Simulation summary

| Crystal | Symmetry | Case | Method | Calculated electronic band gap [eV] |
|---|---|---|---|---|
| SnBrI | Pnma | +0.5% (001) biaxial strain | HSE06 | 3.0 |
| cubic perovskite lead titanium oxide | - | - | LDA | 1.6 |
| GeNiSi | Pnma | - | TASK | 0.0 |
| Lu2SiSe | R-3m | - | SCAN | 0.0 |
| SrNiRuGe2 | I-4m2 | -0.8% biaxial strain in the (100) plane | r2SCAN | 0.0 |
| CdTa2Mo | P4/mmm | at the lattice parameters of CdZr2Mo | vdW-DF-C09 | 0.0 |
| Hf3In5 | Pmmm | - | HSE06 | 0.0 |
| In7Pb5 | Pmm2 | +2.25% (001) biaxial strain | r²SCAN+SOC | 0.0 |